Simulation summary

- Cr-Ir compound CrIr5 [Cmmm], (010)-oriented surface, 11.4 Å thick: MACE-MPA-0 (machine-learned potential) γ_surf 2.63 J/m2
- Y-Pd-In compound Y5PdIn4 [P4/mmm], (101)-oriented surface, 13.8 Å thick: HSEsol E_vac − EF 3.66 eV
- Sn3Zr2S7Se3 [P1], niobium dopant on a zirconium site (Nb_{Zr}) (next to 6 S), 1 in every 4 substituted: PBE0 total magnetic moment per cell 1 μ_B, maximum local spin moment 0.597 μ_B
- U-Co-Sn compound U2Co2Sn [P4/mbm]: optPBE-vdW DOS within ~0.2 eV of EF 1.909 states/eV per atom, degree of spin polarisation around EF 61.39 %, maximum local spin moment 0.999 μ_B
- Mg-Y-Ni-Ga compound MgYNi2Ga2 [P-3m1]: GGA-PBEsol volume per atom 16.2 A^3/atom
- WHg2TlF6 [Immm], S substituting for F (site 1 of 2), 1 in 18: r²SCAN lattice parameter a 5.903 Å, b-axis length 7.520 Å, lattice parameter c 10.05 Å, mean dopant–nearest-neighbour distance 2.154 Å, per-atom volume change ΔV/V0 2.615 %
- calcium zinc gallium silicide CaZn2GaSi [I-4m2]: r2SCAN+SOC formation enthalpy -0.30 eV/atom
- Co2SrPAs [I4mm]: GGA-PBEsol (remark: without LO-TO splitting) highest phonon wavenumber at q = 0 (without LO–TO splitting) 388 cm-1
- In3GaAs2Sb2 [C2/m]: HSE calculated bandgap energy 0.00 eV
- IrCs2ClBr5 [I4mm], antimony dopant on an iridium site (Sb_{Ir}), 1 in every 4 substituted: r²SCAN DOS within ~0.4 eV of EF 0.520 states/eV per atom, degree of spin polarisation around EF -34.85 %, total magnetic moment per cell 2.02 μ_B, maximum local spin moment 0.413 μ_B
- ytterbium manganese germanide YbMn2Ge2 [I4/mmm], (100)-oriented surface, 3.9 Å thick: HISS magnetic moment per atom 1.64 μ_B/atom
- L12 InPt3 [Pm-3m], (311)-oriented surface, 6.0 Å thick: MACE-MPA-0 (machine-learned potential) γ_surf 1.60 J/m2
- Al6P4AsSb [Pm], neutral arsenic self-interstitial (As_{i}), supercell of 48 atoms: GGA-PBEsol (remark: doubtful) total magnetic moment per cell 0.216 μ_B, maximum local spin moment 0.036 μ_B
- lithium rhodium fluoride LiRhF6 [R-3], iridium dopant on a rhodium site (Ir_{Rh}), 1 in every 4 substituted: r²SCAN (remark: doubtful: the cells may differ in a second way, such as a distortion that only some of them made, so their differences needn't come from the stated change) DOS within ~0.4 eV of EF 0.423 states/eV per atom
- Hf-Pd compound HfPd3 [R-3m], (0001)-oriented surface, 11.5 Å thick: HSE (remark: doubtful: it includes the strain energy of another functional's geometry) γ_surf 1.59 J/m2
- Co3CrTe4Br4 [P1]: rVV10 calculated density 5.983 g/cm³, mean NN distance 2.555 Å, lattice parameter a 6.956 Å, b-axis length 7.244 Å, lattice parameter c 7.374 Å, average nearest-neighbor distance around Co (CN = 6) 2.567 Å
- Ba-Cu-Sn compound BaCuSn [P-6m2], neutral vacancy on the barium sublattice (V_{Ba}), supercell of 24 atoms: BEEF-vdW DOS within ~0.4 eV of EF 0.777 states/eV per atom
- Ti-Co-Pt-Al compound TiCoPtAl [R3m], palladium dopant on a platinum site (Pd_{Pt}), 1 in every 8 substituted: HSE calculated largest Eg near the Fermi energy 0.428 eV, calculated energy gap between occupied and unoccupied states 0.428 eV, total magnetic moment per cell 0.000 μ_B, maximum local spin moment 1.856 μ_B
- Ca-Cu-Al-Sn compound Ca2Cu3AlSn4 [P-4m2]: SG4 volume per atom 21.2 A^3/atom
- ordered LaIn0.25Ga0.75 [R-3m], (11-20)-oriented surface, 10.6 Å thick: HSE12s calculated bandgap energy 0.00 eV
- Mg-Y-Sc-Zn compound MgYSc2Zn4 [R-3m], (10-10)-oriented surface, 5.4 Å thick: GGA-PBEsol γ_surf 1.28 J/m2
- CoNi2Cu2Al5 [P4mm]: PET-OMat-S (machine-learned potential) C44 101.8 GPa, ν (Hill average) 0.326
- Al2SiTe [I-42d]: DFT-LDA (remark: doubtful: it includes the strain energy of another functional's geometry) formation enthalpy -0.11 eV/atom
- VAu8 [I4/mmm], (110) surface, 6.2 Å film: GGA-PBEsol (remark: not the ground state) E_vac − EF 5.08 eV
- copper bismuth oxide Cu7BiO12 [Im-3], neutral bismuth-on-copper antisite defect (Bi_{Cu}) (4-fold site), 40-atom supercell, elemental reference states: r²SCAN E_f -0.52 eV
- Ag-Cu-In compound Ag8CuIn3 [P3m1]: SG4 DOS within ~0.4 eV of EF 0.294 states/eV per atom
- barium nickel oxide BaNiO3 [P6_3mc], gold dopant on a nickel site (Au_{Ni}), 1 in every 6 substituted: GGA-PBEsol lattice parameter a 5.605 Å, lattice parameter c 4.933 Å, average distance from the dopant site to its 6 nearest neighbors 2.002 Å, per-atom volume change ΔV/V0 3.601 %
- HfAuAl [P-62m], (10-10) surface, 11.7 Å film: v2-sregTM DOS within ~0.2 eV of EF 0.636 states/eV per atom
- GdSI, Cl substituting for S in a sheet, 1 in 12: GGA-PBEsol (remark: doubtful) E_vac − EF 4.59 eV
- K2HOBr [P2_1/m], (100)-oriented surface, 12.6 Å thick: WC CBM depth below vacuum 1.09 eV
- Cu2ZnSnS4 [I-4], Rh substituting for Sn, 1 in 4: r²SCAN (remark: doubtful) total magnetic moment per cell 1 μ_B, maximum local spin moment 0.618 μ_B
- Ca-Pt-Zn compound CaPtZn2 [R3m], (11-20)-oriented surface, 8.7 Å thick: GGA-PBEsol E_vac − EF 3.71 eV